{"formula": "m-hafnium(IV) oxide", "case": "molybdenum on the hafnium site (MoHf), spin-polarized, total moment 2 μB at charge state 0 and 3 μB at charge state -1", "xc": "HSE06", "remark": "from an extrapolated curve; such barriers missed their lab check, and real ones can be far lower", "classical capture barrier from the configuration-coordinate curves (electron capture at charge 0) [eV]": 0.02}
{"formula": "4H-carborundum", "case": "tantalum on the silicon site (TaSi), Si_k site, net magnetic moment 1 μB when the charge is 0 and 2 μB when it is -1", "xc": "HISS", "remark": "such barriers missed their lab check, and real ones can be far lower", "classical capture barrier from the configuration-coordinate curves (electron capture at charge 0) [eV]": 0.03, "Marcus capture barrier (electron capture at charge 0) [eV]": 0.03}
{"formula": "hexagonal lanthanum sesquioxide", "sg": "#164", "case": "zinc on the lanthanum site (ZnLa), spin-polarized, total moment 1 μB at charge state 0 and 0 μB at charge state -1", "xc": "DD-r²SCAN", "remark": "the same atoms are lower as another defect; the host also self-traps holes; from an extrapolated curve; such barriers missed their lab check, and real ones can be far lower", "classical capture barrier from the configuration-coordinate curves (hole capture at charge -1) [eV]": 0.02}
{"formula": "wurtzite gallium mononitride", "sg": "#186", "case": "platinum on the gallium site (PtGa), spin-polarized, total moment 2 μB at charge state -1 and 1 μB at charge state -2", "xc": "DD-r²SCAN", "remark": "the carrier changes its orbital on the way; such barriers missed their lab check, and real ones can be far lower", "classical capture barrier from the configuration-coordinate curves (electron capture at charge -1) [eV]": 0.07, "Marcus capture barrier (electron capture at charge -1) [eV]": 0.06, "Marcus capture barrier (hole capture at charge -2) [eV]": 1.98}
{"formula": "beta-trisilicon tetranitride", "case": "complex formed by a missing nitrogen atom and a missing silicon atom (VN–VSi), N site with 3 Si ligands, mean bond length 1.73 Å, net spin moment 2 μB when the charge is +1 and 1 μB when it is 0", "xc": "HSE06", "remark": "from an extrapolated curve; such barriers missed their lab check, and real ones can be far lower", "classical capture barrier from the configuration-coordinate curves (hole capture at charge 0) [eV]": 0.04}
{"formula": "alpha-aluminum(III) oxide", "sg": "#167", "case": "iridium on the aluminum site (IrAl), spin-polarized, total moment 2 μB at charge state -2 and 1 μB at charge state -3", "xc": "HSE06", "remark": "one charge is never the lowest (negative U); the spin is unsure; one vibration describes it poorly; such barriers missed their lab check, and real ones can be far lower", "classical capture barrier from the configuration-coordinate curves (electron capture at charge -2) [eV]": 0.71}
{"formula": "elemental silicon-I", "case": "germanium interstitial defect (Ge_{i}), spin-polarized, total moment 0 μB at charge state 0 and 1 μB at charge state -1", "xc": "HSE06", "remark": "one charge would lose its carrier to a band; such barriers missed their lab check, and real ones can be far lower", "classical capture barrier from the configuration-coordinate curves (electron capture at charge 0) [eV]": 0.02, "Marcus capture barrier (electron capture at charge 0) [eV]": 0.02}
{"formula": "cubic diamond (carbon)", "case": "substitutional molybdenum (MoC), spin-polarized, total moment 0 μB at charge state +2 and 1 μB at charge state +1", "xc": "r²SCAN", "remark": "a lower electronic state was found; one charge would lose its carrier to a band; such barriers missed their lab check, and real ones can be far lower", "classical capture barrier from the configuration-coordinate curves (hole capture at charge +1) [eV]": 0.43, "Marcus capture barrier (hole capture at charge +1) [eV]": 0.38}
{"formula": "ordered Hf0.5Zr0.5O2", "sg": "#7", "case": "tungsten on the hafnium site (WHf), spin-polarized, total moment 1 μB at charge state +1 and 2 μB at charge state 0", "xc": "DD-r²SCAN", "remark": "the host also self-traps holes; from an extrapolated curve; such barriers missed their lab check, and real ones can be far lower", "classical capture barrier from the configuration-coordinate curves (hole capture at charge 0) [eV]": 2.04}
{"formula": "monoclinic zirconium(IV) oxide", "sg": "#14", "case": "missing oxygen atom (VO), O site, CN = 4 (Zr), d_avg = 2.21 Å, M = 1 μB (q = +1), 0 μB (q = 0), metastable at q = +1", "xc": "HSE06", "remark": "the host also self-traps holes; such barriers missed their lab check, and real ones can be far lower", "classical capture barrier from the configuration-coordinate curves (hole capture at charge 0) [eV]": 2.36, "Marcus capture barrier (hole capture at charge 0) [eV]": 2.20}
{"formula": "bixbyite diindium trioxide", "case": "copper on the indium site (CuIn), In site, CN = 6 (O), d_avg = 2.18 Å, M = 2 μB (q = 0), 1 μB (q = -1), metastable at q = -1", "xc": "HISS", "remark": "from an extrapolated curve; such barriers missed their lab check, and real ones can be far lower", "classical capture barrier from the configuration-coordinate curves (electron capture at charge 0) [eV]": 0.11}
{"formula": "beta-Ga2O3", "sg": "C2/m", "case": "C on O's site, on the O site with 3 Ga neighbours at a mean 1.91 Å, net spin 0 μB at charge +2 and 1 μB at charge +1, in a metastable form at charge +1", "xc": "HSE06", "remark": "one charge is never the lowest (negative U); from an extrapolated curve; such barriers missed their lab check, and real ones can be far lower", "classical capture barrier from the configuration-coordinate curves (electron capture at charge +2) [eV]": 0.00}